Simulation summary

crystal & symmetry & method & volume [Å³ per atom] \\
\hline
Al4NiTbGe2 & R-3m & r2SCAN meta-GGA & 18.4 \\